formula; symmetry; theory; electronic density of states near the Fermi level (within about 0.2 eV) [states/eV per atom]
In1 Y2 Zn6; P-3m1, no. 164; BLYP; 0.598